Computed values

Calculations on an O atom (bonded to 1 In and 2 Zn; to 2 In and 2 Zn without the defect; 3.22 Å from the defect) at an O vacancy (charge 0; the missing O was bonded to 3 In and 1 Zn; nearest metals In at 1.5 Å, In at 2.0 Å, Zn at 2.8 Å, In at 2.8 Å and In at 3.3 Å) in reduced-density amorphous InGaZnO4 (ρ = 5.24 g cm⁻³) with LAK on r2SCAN geometries (remark: such values missed their lab check; a learned potential made the glass) yield a ¹⁷O quadrupole coupling C_Q (eQV_zz/h) of 4.25 MHz.